Computed values

formula  symmetry  functional  volume [Å³ per atom]
ordered Ag2Te0.5S2.5  I4/m, no. 87  DFT (r2SCAN)  19